Q: What does DFT-LDA give for IrPt3Sb8 (space group R-3, #148) (remark: doubtful: it includes the strain energy of another functional's geometry)?
A: The ΔE_f is -0.45 eV per atom.

Task: estimate the OFR2 result for Mn4Cr3Ru (space group Pmmm, #47) (remark: doubtful).
Answer: ΔE_f 0.04 eV per atom

Q: What does AM05 give for LaY5As3P3 (space group Cm, #8) (remark: doubtful: it includes the strain energy of another functional's geometry)?
A: The ΔE_f is -1.56 eV per atom.

Q: What does PET-OMat-S (machine-learned potential) give for Co3Cu (space group P-6m2, #187)?
A: The ΔE_f is 0.07 eV per atom.

Q: What does r2SCAN+D3(BJ) give for a two-dimensional crystal of HfTaSe2Te2 (space group Cm, #8) (1 layer)?
A: The ΔE_f is -0.81 eV per atom.

Q: What does DFT (r2SCAN) give for Ba8SiGeBr8 (space group P-1)?
A: The ΔE_f is -1.97 eV per atom.

Q: What does optPBE-vdW give for BaCaZnP2 (space group Cmc21, #36) (remark: doubtful: it includes the strain energy of another functional's geometry)?
A: The ΔE_f is -1.07 eV per atom.

Q: What does hybrid DFT (HSE06) give for HfPtAl (space group P-62m, #189) (remark: doubtful: it includes the strain energy of another functional's geometry)?
A: The ΔE_f is -1.18 eV per atom.